DFT results

formula & symmetry & case & functional & remark & result \\
\hline
Cu₇Ni₅ & No. 156 & Pd_{Cu} defect (site 1 of 7), 14.3% Pd substitution & HSE06 & doubtful & net spin moment of the cell 4.792 μB \\
GeK₂Se₃ & No. 2 & P_{Se} defect (site 1 of 3), 1/18 substitution & vdW-DF-C09 & - & net spin moment of the cell 1 μB; largest spin moment on one atom 0.770 μB \\
pyrite-type PbO2 & Pa-3 & Al substituting for Pb, 1 in 16 & r²SCAN & - & net spin moment of the cell 1.07 μB; largest spin moment on one atom 0.491 μB \\
As₇Ga₆In & No. 119 & In_{As}⁰ defect (site 1 of 4), 28-atom simulation cell & PBEsol+D3 & doubtful & net spin moment of the cell 0.271 μB; largest spin moment on one atom 0.073 μB \\
B-Ta2O5 & C2/c & Mo substituting for Ta, 12.5% Mo & PBEsol+SOC & - & net spin moment of the cell 0.994 μB; largest spin moment on one atom 0.710 μB; largest orbital moment on one atom, in size 0.075 μB \\
K₂O₃Pb₂ & No. 199 & v_{K}⁰ defect, 28-atom simulation cell & r²SCAN & doubtful & net spin moment of the cell 0.481 μB; largest spin moment on one atom 0.051 μB \\
antifluorite Mg2Ge & Fm-3m & P substituting for Mg, 1 in 16 & r²SCAN & doubtful & net spin moment of the cell 0.333 μB; largest spin moment on one atom 0.115 μB \\
F₆InMoZn & No. 149 & Znᵢ⁰ defect, 27-atom simulation cell & PBEsol & - & net spin moment of the cell 9 μB; largest spin moment on one atom 1.890 μB \\